We ran DFT-r2SCAN on LaNiRhSi$_{2}$ (space group I-4m2) and found that its heat of formation is -0.91 eV per atom.
We ran r2SCAN+rVV10 on C10H18FNO3 (space group P21) and found that its heat of formation is -0.39 eV per atom.